PtTiNb2S8 (P3m1); r2SCAN+D3(BJ)-ATM; density of states within about 0.4 eV of the Fermi energy 0.364 states/eV per atom
In6N3PAs2 (P31m); vdW-DF-C09; density of states within about 0.4 eV of the Fermi energy 0.144 states/eV per atom
Ti3C2Ge MAX phase, +1.6% (0001) biaxial strain, out-of-plane dimension fixed; AM05; density of states within about 0.4 eV of the Fermi energy 0.330 states/eV per atom
GaP2 (Pa-3), keeping the SiP2 lattice; HSE (remark: doubtful); density of states within about 0.4 eV of the Fermi energy 0.333 states/eV per atom
Zr4Mo4Al3Ga (Amm2); GGA-PBEsol; density of states within about 0.4 eV of the Fermi energy 0.525 states/eV per atom
VRuCoPt (P-1); HSE; density of states within about 0.4 eV of the Fermi energy 0.387 states/eV per atom
Sr2PdPtAg2Ge4 (C222); r²SCAN; density of states within about 0.4 eV of the Fermi energy 0.430 states/eV per atom; highest zone-center phonon frequency of the computed cell 201.2 cm⁻¹; E_mix (ref. SrPdAgGe2 and SrPtAgGe2, both I-4m2) -2.143 meV atom⁻¹
NbMoAl10 (P312); r2SCAN-L; density of states within about 0.4 eV of the Fermi energy 0.418 states/eV per atom
MgZr4Cu (P4/mmm); r2SCAN-L; density of states within about 0.4 eV of the Fermi energy 0.870 states/eV per atom
ordered Ta0.75Nb1.25Mo (I4/mmm); optB88-vdW; density of states within about 0.4 eV of the Fermi energy 0.983 states/eV per atom
Mg2CdIr9 (Imm2); LDA; density of states within about 0.4 eV of the Fermi energy 0.613 states/eV per atom
MoZr3Nb2N6 (P-6m2); SCAN+rVV10; density of states within about 0.4 eV of the Fermi energy 0.421 states/eV per atom
TaMoC2 (P-6); SCAN; density of states within about 0.4 eV of the Fermi energy 0.365 states/eV per atom
PbSi7C2Ge6 (Imm2), +1.6% uniaxial strain along [001]; GGA-PBEsol; density of states within about 0.4 eV of the Fermi energy 0.244 states/eV per atom; strain energy per atom 1.228 meV atom⁻¹; longitudinal stress in uniaxial tension (+) or compression (−) 1.342 GPa
Au10SnGe (P-1); r²SCAN; density of states within about 0.4 eV of the Fermi energy 0.305 states/eV per atom; highest zone-center phonon frequency of the computed cell 126.9 cm⁻¹; E_mix (ref. Au5Ge and Au5Sn, both C2/m) -0.286 meV atom⁻¹
Hf8Al3Pb (P422); LDA; density of states within about 0.4 eV of the Fermi energy 0.976 states/eV per atom
MnSi4 (I4/mmm); r²SCAN; density of states within about 0.4 eV of the Fermi energy 0.349 states/eV per atom; spin polarization near EF -25.75 %; highest zone-center phonon frequency of the computed cell 442.4 cm⁻¹; max. atomic spin moment ms 1.464 μB
Co6In2CN (Fm-3m); r²SCAN; density of states within about 0.4 eV of the Fermi energy 0.431 states/eV per atom; spin polarization near EF -32.37 %; highest zone-center phonon frequency of the computed cell 628.5 cm⁻¹; max. atomic spin moment ms 1.194 μB
Ru3ZrSi2 (P-3m1); SCAN+rVV10; density of states within about 0.4 eV of the Fermi energy 0.136 states/eV per atom; E_mix (ref. RuSi and RuZr, both Pm-3m) -9.904 meV atom⁻¹
MnReIr10 (C2/m); HSE12; density of states within about 0.4 eV of the Fermi energy 0.524 states/eV per atom; spin polarization near EF 16.77 %; max. atomic spin moment ms 4.217 μB
TaVCu6Zn4 (I4/mmm); MS-B86bl; density of states within about 0.4 eV of the Fermi energy 0.487 states/eV per atom
RhZr2 (I4/mcm); LDA; density of states within about 0.4 eV of the Fermi energy 1.255 states/eV per atom
IrRhPt10 (I4/mmm), under 3 GPa pressure; LDA (VWN); density of states within about 0.4 eV of the Fermi energy 1.465 states/eV per atom
Ge2P3N (P21); optB88-vdW; density of states within about 0.4 eV of the Fermi energy 0.237 states/eV per atom
SrPtNi (Imma); r²SCAN; density of states within about 0.4 eV of the Fermi energy 0.660 states/eV per atom
Ca2Pt5AuAl4 (Cmmm), ε_[001] = -0.75%, uniaxial; HSE12 (remark: doubtful); density of states within about 0.4 eV of the Fermi energy 0.222 states/eV per atom
W3Zn2CdAl6 (Fmmm); r²SCAN; density of states within about 0.4 eV of the Fermi energy 0.094 states/eV per atom; highest zone-center phonon frequency of the computed cell 397.6 cm⁻¹; E_mix (ref. WZnAl2 and WCdAl2, both I4/mmm) 13.11 meV atom⁻¹
TiSn3S6Te2 (P3m1), ε_[11-20] = -4.5%, uniaxial; mTASK; density of states within about 0.4 eV of the Fermi energy 0.205 states/eV per atom
HfV2N3 (P-6m2); r²SCAN; density of states within about 0.4 eV of the Fermi energy 0.393 states/eV per atom
Ti3Ta2NbW3Al3 (Cmm2); r²SCAN; density of states within about 0.4 eV of the Fermi energy 0.529 states/eV per atom; highest zone-center phonon frequency of the computed cell 334.1 cm⁻¹; E_mix (ref. TiNbWAl and TiTaWAl, both P4mm) 0.340 meV atom⁻¹
Sn2PbSi (I-42d); GGA-PBEsol; density of states within about 0.4 eV of the Fermi energy 0.127 states/eV per atom; G_Hill 22.70 GPa; VRH-averaged elastic modulus E 58.32 GPa; C11 66.64 GPa; C12 33.58 GPa; C13 34.76 GPa
RhSn2 (Fm-3m); r2SCAN-L (remark: doubtful); density of states within about 0.4 eV of the Fermi energy 0.440 states/eV per atom